crystal, space group, system, method, average electron transit velocity for the first 50 nm traveled in a 100 kV/cm field [10⁷ cm/s], "longitudinal electron mobility (∥ E, Monte Carlo) [cm2/V·s]"
orthorhombic ZnInAsTe, "Pmn21, No. 31", "bands: hse06, direction: fastest, kelvin: 300, field: 100, length: 50", ensemble Monte Carlo (on r2SCAN's valleys corrected by HSE06), 5.40, 4200
orthorhombic CuMg2InS4, "Pmn21, No. 31", "bands: hse06, direction: fastest, kelvin: 300, field: 100, length: 50", ensemble Monte Carlo (on r2SCAN's valleys corrected by HSE06), 1.86, 500